Within PBE0, C7H6N4O [No. 2] is found to have a calculated smallest direct gap of 3.707 eV.

Within vdW-DF, C16H10ZnN4O2 [No. 2] (uniaxially strained by +2.4% along [100], zero transverse strain) is found to have a calculated smallest direct gap of 2.618 eV.